RuOF4_ads + BH2_ads → RuOF3_ads + BH2F_ads over Ru(0001) was studied in r²SCAN+rVV10//rev-vdW-DF2 (remark: this method puts whole depositions too far uphill; a bond is so stretched that an adsorbate may be little more than its pieces), where its ΔE of reaction with adsorbates at infinite separation equals -1.31 eV. The reaction O-Hf(NEt2)3* → O-Hf(NEt2)(NEtCHMe)* + HNEt2 (hydrogen transfer between ligands; following O-H* + Hf(NEt2)4 → O-Hf(NEt2)3* + HNEt2; the grafted Hf is bonded to one O and one OH of the surface) on α-cristobalite SiO2(101) surface with a single-silanol density of 4.9 nm⁻² (1.63 nm² cell) was studied in rev-vdW-DF2//r²SCAN+rVV10 (remark: not checked against measurements), where its energy change of reaction to the separated products at the most favorable site identified equals 2.22 eV. the decomposition of adsorbed Al(Me-amd)Cl to adsorbed AlCl and adsorbed Me-amd on NiAl(110) terminated by both Al and Ni (Me-amd: N,N'-dimethylacetamidinate) was studied in rev-vdW-DF2 (remark: this method puts whole depositions too far uphill), where its ΔE of reaction with adsorbates at infinite separation equals 0.54 eV. The reaction SiH3CH3(g) → SiH2CH3* + H* (dissociative adsorption) at the two atoms of the upper terrace's last dimer (bare Si and bare Si) on clean stepped Si(001)-2×1 with rebonded SB steps (4.73 nm² cell) was studied in RPBE//r²SCAN+rVV10 (remark: not checked against measurements; the steps were kept buckled, though a level form with spins is lower in some methods), where its ΔE_rxn from the separated reactants to the product equals -1.64 eV. the bond scission of adsorbed Al(C2H5)I that gives AlI* and C2H5* on the Al-terminated (110) surface of Al3Ta was studied in rev-vdW-DF2 (remark: this method puts whole depositions too far uphill; the surface itself rearranges), where its ΔE of reaction with adsorbates at infinite separation equals 0.55 eV. Within rev-vdW-DF2, SiHF2* → SiF2* + H* on Mo(321) (remark: not checked against measurements) is found to have a ΔE of reaction with adsorbates at infinite separation of -0.27 eV. Within RPBE//rev-vdW-DF2, dissociation of cyclo[CCHCHCHCHCH]* into cyclo[CCCHCHCHCH]* and H* on the Ru/Si-terminated (110) slab of CsCl-type RuSi (remark: not checked against measurements) is found to have a ΔE of reaction with adsorbates at infinite separation of 0.35 eV. The reaction P=O + NH3 → P(NH2)-OH of one molecule with one P=O bond in P-doped amorphous SiO2 (PSG) with eight Si atoms for every P atom (simulation cell Si32P4O74) (at one 1.46 Å bond picked as typical, with the attacked P bonded to O at 1.46, O at 1.55, O at 1.57 and O at 1.58 Å, and the double bond's O to 1 P) was studied in r²SCAN on r²SCAN+rVV10 geometries (remark: the same calculation in r2SCAN+rVV10 missed its lab check on reaction energies; the glass is a bond-switching model), where its energy change on reaction, starting from the free gas and the gas-free glass (negative when favoured) equals 1.00 eV. CF3CO* → CF2CO* + F* on Ir(211) was studied in r²SCAN+rVV10//rev-vdW-DF2 (remark: not checked against measurements), where its ΔE of reaction with adsorbates at infinite separation equals -0.41 eV. The reaction O-[C4H12NSi]* + HfCl4 → O-HfCl3* + [C4H12NSi]Cl at a full inhibitor layer of bis(dimethylamino)dimethylsilane (bound by SiMe2(NMe2)2 + H* → SiC4H12N* + C2H7N; 1.8 per nm²) on amorphous Al2O3 with 7.2 OH per nm² (1.11 nm² cell) was studied in HSE06-D3(BJ)//r²SCAN+rVV10 (remark: not checked against measurements; one patch of a glass that a learned potential made; the slab has a lower form), where its reaction energy from the separated reactants to the adsorbed products equals -0.48 eV. The reaction N-H* + Ru(PhEt)(Et-chd) → N-Ru(Et-chd)(PhEt·H)* (Ru(PhEt)(Et-chd) = (1-ethyl-1,4-cyclohexadiene)(ethylbenzene)ruthenium) at a full inhibitor layer of butanal (bound by butanal → C4H8O*; 0.9 per nm²) on amorphous Si3N4 with 4.3 NH2 and 4.3 NH per nm² (1.16 nm² cell) was studied in r²SCAN+rVV10 (remark: not checked against measurements; its edge-sharing tetrahedra may be unusually reactive; one patch of a glass that a learned potential made; the slab has a lower form), where its reaction energy from the separated reactants to the adsorbed products equals 0.26 eV. Within optB88-vdW//r²SCAN+rVV10, the reaction [CH3S]* + Ru(EtCp)2 → EtCp* + [CH3S]Ru(EtCp)* (Ru(EtCp)2 = bis(ethylcyclopentadienyl)ruthenium) at a full inhibitor layer of methanethiol (bound by MeSH → CH3S* + ½ H2; 6.1 per nm²) on clean (111) surface of copper (1.48 nm² cell) (remark: not checked against measurements; a product has no bond to the surface, and might desorb) is found to have a reaction energy from the separated reactants to the adsorbed products of 0.57 eV.